formula	case	method	remark	transition level ε(+1/-1) measured down from the CBM [eV]
F on O's site in amorphous InGaZnO4	at an O site originally bonded to Zn at 1.97 Å, In at 2.06 Å, In at 2.20 Å, In at 2.21 Å	HSE06 (relaxed in HSE06)	a learned potential made the glass; not checked against measurements; one site in one model; the ion has left its site, so it's more like an interstitial near a neutral vacancy	0.06